Computed values

When a free-standing (001) film of 6 cation layers cut from antipolar orthorhombic (Pbca) ZrO2 (indexed on a 10.1 × 5.3 × 5.1 Å cell, bare, doped with 1 La for Zr and 1 interstitial H per 53 Å² cell, dopants in the middle layers) is calculated with r2SCAN+rVV10 (remark: not checked against measurements), the mean effective coordination number of La is 7.4, the mean bond length of La is 2.431 Å, the mean Bader charge of La is 2.16 e, the shortest distance from La to H is 2.89 Å and the mean change in the bond vectors far from the dopants is 0.12 Å.